According to HSE06, Hf_Mo with adjacent adsorbed H in monolayer 2H-MoS2 without substrate (remark: the same atoms are lower as another defect; not checked against measurements) has a formation energy when neutral (from hcp Hf, H2 gas and bcc Mo) of -0.01 eV.